Task: estimate the r²SCAN result for MnLaN2 in No. 59.
Answer: highest phonon frequency 734 cm-1, highest longitudinal phonon frequency at gamma 672 cm-1, mean phonon frequency 298 cm-1, Debye temperature of the mean phonon frequency 572 K, widest phonon gap 0 cm-1 and zero point energy 55.5 meV/atom